{"compound": "gaseous TaCl4(OH)", "system": "name: tetrachloro(hydroxo)tantalum", "method": "binary-encounter-Bethe (BEB) theory on G0W0 levels//ωB97X-D3(BJ)", "remark": "not checked against measurements", "total ionisation cross section σ_ion for 12 eV electrons [Å²]": 0.155, "total ionisation cross section σ_ion for 15 eV electrons [Å²]": 2.42, "total ionisation cross section σ_ion for 20 eV electrons [Å²]": 7.27, "total ionisation cross section σ_ion for 30 eV electrons [Å²]": 13.6, "total ionisation cross section σ_ion for 50 eV electrons [Å²]": 18.6, "total ionisation cross section σ_ion for 70 eV electrons [Å²]": 19.6}
{"compound": "Ge(110):H (1 H per top Ge)", "system": "etch step (*Ge)(*GeH)GeF2 + H2O(g) → (*Ge)GeF2(OH) + *GeH2 (H2O breaking the Ge-Ge chain bond; once the site has reacted with 1 HF), computational cell spanning 1.36 nm² in the surface plane", "method": "rev-vdW-DF2//r2SCAN+rVV10", "remark": "r2SCAN+rVV10 missed its lab check on barriers", "activation energy Ea with respect to the adsorbed reactant state [eV]": 1.44, "transition-state energy relative to the separated reactants [eV]": 1.16, "Ea,rev [eV]": 0.73}
{"compound": "OH/Rh(111) precovered with hfac at a density of 1.3 nm⁻²", "system": "1.57 nm² cell, hfac: hexafluoroacetylacetonate", "method": "optB88-vdW//rev-vdW-DF2", "remark": "the same calculation in rev-vdW-DF2 missed its lab check on clean surfaces", "formation energy relative to H2O(g) and H2(g) [eV]": -0.23}
{"compound": "aqueous reaction Si(OH)2F-OH + H2F3⁻ (Si–O bond scission)", "system": "associative pathway, 3 additional explicit waters, etchant concentration 1 mol/L", "method": "PBE0-D3(BJ)/SMD//B3LYP-D4", "remark": "this method missed its lab check; the change with temperature is unreliable", "log10 k (Eyring, per bond, k in s⁻¹, 80 °C, 1 M etchant)": 6.1}
{"compound": "clean cobalt (0001) surface", "system": "ordered monolayer of the alcohol C18H38O (R-OH → RO* + ½ H2, R = octadecyl)", "method": "optB88-vdW on rev-vdW-DF2 geometries", "remark": "this kind of calculation missed its lab check", "SAM packing density with the lowest energy per adsorbate (3.81 vs 4.76 vs 5.44) [molecules/nm²]": 4.76}
{"compound": "initially bare rutile GeO2(110), after replacing 8.4 O per nm² by 2 F each", "system": "1.07 nm² cell", "method": "r2SCAN+rVV10", "remark": "sensitive to the slab's thickness", "broken backbonds per supercell": 0}
{"compound": "baddeleyite-type hafnium oxide", "system": "pair made of La incorporated on the Hf sublattice and Al incorporated on the Hf sublattice (La_Hf–Al_Hf), charge -1, spin 1/2, about C1 symmetry, nucleus: Al with 6 O at 1.85 to 2.22 Å, part of the defect, 1.87 Å from the atom with the most spin", "method": "DFT-HSE06", "remark": "this charge is never the stable one; the isotropic part lacks core polarization", "aluminum-27 A-tensor principal value closest to zero [MHz]": -10.5, "principal ²⁷Al hyperfine coupling of second-largest magnitude [MHz]": -12.7, "largest-magnitude principal component of A(²⁷Al) [MHz]": -13.3}
{"compound": "bare (1-102) surface of α-Al2O3", "system": "ordered monolayer of the sulfonic acid C6H6O3S (R-SO3H → RSO3* + H*, R = phenyl, H* on a surface anion), grafting density 2.74 molecules/nm², 2 per simulation cell", "method": "rev-vdW-DF2", "remark": "this kind of calculation missed its lab check", "z_max(molecules) − z_max(uncoated surface), excluding H atoms [angstrom]": 5.0}